crystal  system  method  remark  defect-induced band shift relative to the Fermi level in cation plane 1 [eV]  defect-induced band shift relative to the Fermi level in cation plane 2 [eV]  defect-induced band shift relative to the Fermi level in cation plane 3 [eV]  defect-induced band shift relative to the Fermi level in cation plane 4 [eV]  defect-induced band shift relative to the Fermi level in cation plane 5 [eV]  defect-induced band shift relative to the Fermi level in cation plane 6 [eV]
w-Al₀.₆₇Sc₀.₃₃N(0001) capacitor (Al(111) electrodes, shorted, V = 0)  8 cation planes thick, ordered alloy with zigzag chains of the rarer cation, fcc Al strained to fit the film, abrupt single-domain model, polarized from bottom to top, with one N moved from the film's outermost layer into the electrode at the top interface, one per 55 Å², neutral cell, planes counted from the interface that the polarization points away from  r2SCAN+rVV10  not checked against measurements; an electrode reconstructed  -0.04  -0.06  -0.09  -0.12  -0.16  -0.18